First-principles data

Formula  System  Functional  Remark  Result
clean (110) facet of W  reaction [I]* + HfCp(NMe2)3 → NMe2* + [I]Hf(C5H5)(NMe2)2 (HfCp(NMe2)3 = (cyclopentadienyl)tris(dimethylamido)hafnium) at a full inhibitor layer of iodoethane (bound by EtI → C2H4* + I* + ½ H2; 2.7 per nm²), supercell area 1.48 nm², p_gas = 10 Pa  transition-state theory on optB88-vdW//r²SCAN+rVV10  not checked against measurements; with estimated vibrations  log10 k_fwd (k_fwd in s⁻¹, adsorbed reactant) at 250 °C -8.4
OH-terminated amorphous SiO2 (4.1 OH nm⁻²)  reaction O-H* + RuO4 → O-RuO3(OH)* at a full inhibitor layer of butyltrihydroxysilane (bound by Si(nBu)(OH)3 + H* → SiC4H11O2* + H2O; 2.8 per nm²), supercell area 1.45 nm², p_gas = 10 Pa  transition-state theory on optB88-vdW//r²SCAN+rVV10  not checked against measurements; one patch of a glass that a learned potential made; the slab has a lower form; with estimated vibrations  log10 k_fwd (k_fwd in s⁻¹, adsorbed reactant) at 250 °C -1.8
amorphous Si3N4 with 4.3 NH2 and 4.3 NH per 100 Å² of surface  reaction [C2H2N3]* + HfCp(NMe2)3 → NMe2* + [C2H2N3]Hf(C5H5)(NMe2)2 (HfCp(NMe2)3 = (cyclopentadienyl)tris(dimethylamido)hafnium) at a full inhibitor layer of 1,2,4-triazole (bound by triazole + NH2* → C2H2N3* + NH3; 3.4 per nm²), supercell area 1.16 nm², p_gas = 10 Pa  transition-state theory on HSE06-D3(BJ)//r²SCAN+rVV10  not checked against measurements; from a constrained structure, not a true saddle; its edge-sharing tetrahedra may be unusually reactive; one patch of a glass that a learned potential made; the slab has a lower form; with estimated vibrations  log10 k_fwd (k_fwd in s⁻¹, adsorbed reactant) at 250 °C 2.4
amorphous Al2O3 with 7.2 OH per nm²  reaction MoF6 → MoF5* + F* at a full inhibitor layer of butylphosphonic acid (bound by BuPO3H2 + OH* → PC4H10O3* + H2O; 5.4 per nm²), less one molecule per cell,, 1.11 nm² cell, gas at 10 Pa  transition-state theory on optB88-vdW//r²SCAN+rVV10  not checked against measurements; a higher saddle may lie on the way; an unconfirmed saddle; one patch of a glass that a learned potential made; the reference layer relaxed to a lower form; the slab has a lower form; with estimated vibrations  log10 k_fwd (k_fwd in s⁻¹, adsorbed reactant) at 400 °C 1.7